Computed values

Calculations on the perovskite compound LaLuO3 (Pnma cell relaxed at zero pressure then held fixed, pseudocubic frame with a ≤ b ≤ c, single-domain state at 0 K) with GGA-PBEsol yield a lowest principal static permittivity of 26.6, a middle principal static permittivity of 30.1 and a highest principal static permittivity of 36.1.

With transition-state theory on optB88-vdW//r2SCAN+rVV10, we obtain for the reaction O-H* + MoCl5 → O-MoCl4* + HCl on m-ZrO2(-111) hydroxylated with 4.5 bridging OH nm⁻² (1.33 nm² surface unit cell, gas-phase pressure of 10 Pa) (remark: r2SCAN+rVV10 missed its lab check on sticking probabilities; a lower path may exist; includes a rearrangement of the surface; with estimated vibrations) a Arrhenius activation energy of the reaction from the adsorbed state (250 °C) of 1.10 eV and a log10 of the rate constant of the reaction from the adsorbed state in s⁻¹ (250 °C) of 2.3.

Calculations on 2H-WSe2 (P63/mmc) with Nb on 2% of the W sites (3.2×10²⁰ cm⁻³) (bulk layered crystal, periodic array of neutral dopants, at the undoped r2SCAN+rVV10 lattice, no spin-orbit coupling) with r2SCAN on r2SCAN+rVV10 geometries (remark: not checked against measurements) yield a dopant scattering potential for holes (rms matrix element times cell volume, between states 1.16 Å⁻¹ apart and 0.22 eV from the band edge) of 17 eV Å³.

Calculations on Zn on the Ga site in beta-Ga2O3 (lowest-energy structure taken separately for each charge) with DD-r2SCAN (remark: not checked against measurements) yield a transition level above valence band (+1/0) of 1.31 eV, a pressure coefficient of the transition level's height above the valence band (+1/0) of -14 meV/GPa and a pressure coefficient of the transition level's depth below the conduction band (+1/0) of 59 meV/GPa.

With RPBE-D3//r2SCAN+rVV10, we obtain for COF2 adsorbed on the α-cristobalite SiO2 (101) surface (4.9 single silanols nm⁻²) (undissociated, 0.61 molecules/nm²) (remark: the same calculation in r2SCAN+rVV10 missed its lab check; at best metastable, as a reacted form is lower in r2SCAN+rVV10) an adsorption energy (negative if bound) of -0.27 eV.

Calculations on Fe on the Si site in 4H-SiC (Wyckoff 2b site, 4-fold coordinated by C, mean neighbour distance 1.89 Å) with r2SCAN with HSE06 band edges (remark: a further charge may be stable; a charge may not be stable; this method missed its lab check) yield a lowest stable charge of -2 e.

Calculations on gas-phase In(OH)3 fragmentation yielding In(OH)2 and OH with B2GP-PLYP-D3(BJ)//ωB97X-D3(BJ) (remark: not checked against measurements) yield a bond dissociation energy at 0 K of 3.49 eV.

With r2SCAN + T-matrix and Boltzmann transport, we obtain for Zr on the Mg site in MgO (net charge +2 per defect, number density 1 x 10^20/cm^3, scattering by free charge carriers excluded) (remark: this method missed its lab check on dopants that give free carriers; the defect's scattering is probably a little low) a mean phonon-defect scattering rate from the force-constant change alone (2 THz) of 0.058 ns⁻¹, a mean phonon-defect scattering rate from the force-constant change alone (3 THz) of 0.49 ns⁻¹, a mean phonon-defect scattering rate from the force-constant change alone (4 THz) of 1.8 ns⁻¹, a mean phonon-defect scattering rate from the force-constant change alone (6 THz) of 11 ns⁻¹, a mean phonon-defect scattering rate from the force-constant change alone (8 THz) of 88 ns⁻¹ and a mean phonon-defect scattering rate from the force-constant change alone (12 THz) of 190 ns⁻¹.

Calculations on cleavage of the RuF2–H bond in gas-phase RuHF2 with ωB97M-V//ωB97X-D3(BJ) (remark: not checked against measurements) yield a bond dissociation energy at 0 K of 2.31 eV.

Calculations on aqueous-phase Si–Cl bond breaking by F⁻ attack on a Si(SiH3)3–Cl cluster representing silicon after halogen etching (1 further explicit water, etchant at 1 mol/L, associative path) with r2SCAN-D4/SMD//B3LYP-D4 (remark: this method missed its lab check; the change with temperature is unreliable; rough, as its top isn't a saddle; with so few waters the separated reactants lie too high, so the etchant seems too reactive) yield a log10 of the Eyring rate per bond in s⁻¹ (80 °C, 1 mol/L of etchant) of 7.2.

With rev-vdW-DF2//r2SCAN+rVV10, we obtain for the reaction H(g) + H* → H2(g) (abstraction by a radical) at a surface Si atom on strained Si0.5Ge0.5(001)-(2×1):H, lattice-matched in plane to Si (strain −2.0%) (2.36 nm² surface cell) (remark: not checked against measurements; one random arrangement of the alloy) a reaction energy (from the separated reactants to the separated products) of -1.28 eV, a reaction energy (from the separated reactants to the adsorbed products, before desorption) of -1.32 eV and a desorption energy of the gaseous product of 0.04 eV.

Calculations on the H–Ge complex (H_i–Ge_Al) in alpha-Al2O3 (charge -1, spin 1/2, about C3 symmetry, nucleus: Al with 6 O at 1.90 to 1.93 Å, 2.99 Å from the atom with the most spin) with r2SCAN on HSE06 geometries (remark: the isotropic part lacks core polarization) yield an isotropic ²⁷Al hyperfine coupling a of -4.25 MHz and an axial ²⁷Al hyperfine coupling b (A∥ = a + 2b) of 0.71 MHz.

Calculations on a Zn atom (bonded to 4 O at 1.89 to 2.05 Å) (the lower in coupling of 2 such) in low-density amorphous InGaZnO4 (4.75 g/cm³) (defect-free quenched configuration #5) with LAK on r2SCAN geometries (remark: such values missed their lab check; a learned potential made the glass) yield a quadrupole coupling C_Q of ⁶⁷Zn of -23.5 MHz.

With r2SCAN + a Boltzmann size-effect model, we obtain for α-MoSi2 (space group I4/mmm) ((001) single crystal, in-plane transport perpendicular to [100], fully diffuse surface scattering (p = 0)) (remark: not checked against measurements; its bulk resistivity comes from a calculation that missed its lab check) a thin-film resistivity at 295 K (5 nm thick) of 31.5 μΩ cm, a thin-film resistivity at 295 K (10 nm thick) of 26.3 μΩ cm and a thin-film resistivity at 295 K (20 nm thick) of 23.0 μΩ cm.

Calculations on As on Y's site in YAl3N4 (space group Cm) (an ordered alloy) with DD-RSH-CAM (remark: a further charge may be stable) yield a highest stable charge of 2 e and a lowest stable charge of 0.00 e.

With r²SCAN, we obtain for N migration by the interstitial mechanism in TiAl3 (space group I4/mmm) (at the highest saddle for diffusion within the (001) plane, N next to 3 Al and 1 Ti) (remark: rough, from a coarse k-mesh) a relaxation volume of 10.1 Å³.